We ran r²SCAN+U+rVV10 on CrCl₂ (Pnnm) and found that its largest atom-resolved magnetic moment is 3.43 Bohr magnetons, its saturation magnetization is 0.00 T and its energy by which FM order is favored over the best competing order is -5 meV per magnetic atom. When it is measured, the ordered moment is 3.86 μB (distorted rutile, for Cr). We ran r2SCAN meta-GGA on AgRuO₃ (Fd-3m) and found that its largest atom-resolved magnetic moment is 1.34 Bohr magnetons, its saturation magnetization is 0.00 T, its magnitude of the spin polarization at the Fermi level is 0.0 % and its energy by which FM order is favored over the best competing order is -57 meV per magnetic atom. We ran r2SCAN meta-GGA on CsBaCoFeO4 (C2/m) and found that its largest atom-resolved magnetic moment is 3.46 Bohr magnetons, its saturation magnetization is 0.00 T and its energy by which FM order is favored over the best competing order is -157.3 meV per magnetic atom. When Gd₂Pt₂Zn (Cmmm) is calculated with r2SCAN meta-GGA, the largest atom-resolved magnetic moment is 7.10 Bohr magnetons, the saturation magnetization is 0.00 T, the magnitude of the spin polarization at the Fermi level is 0.0 % and the energy by which FM order is favored over the best competing order is -6 meV per magnetic atom. When MgZnVO4 (P4122) is calculated with r²SCAN+U (remark: the magnetic order is undecided), the largest atom-resolved magnetic moment is 0.79 Bohr magnetons, the saturation magnetization is 0.00 T and the energy by which FM order is favored over the best competing order is -0.4 meV per magnetic atom. When WTc₃N₄Cl₈ (C2) is calculated with r2SCAN meta-GGA (remark: the magnetic order is undecided), the largest atom-resolved magnetic moment is 0.32 Bohr magnetons, the saturation magnetization is 0.03 T and the energy by which FM order is favored over the best competing order is 0.0 meV per magnetic atom. When Y₂FeN₃ (Immm) is calculated with r2SCAN meta-GGA, the largest atom-resolved magnetic moment is 2.22 Bohr magnetons, the saturation magnetization is 0.00 T and the energy by which FM order is favored over the best competing order is -192 meV per magnetic atom. When Mn₂Ir₂Al (P4/mmm) is calculated with r2SCAN meta-GGA (remark: the magnetic order is undecided), the largest atom-resolved magnetic moment is 3.89 Bohr magnetons, the saturation magnetization is 0.04 T, the magnitude of the spin polarization at the Fermi level is 19 % and the energy by which FM order is favored over the best competing order is -195 meV per magnetic atom.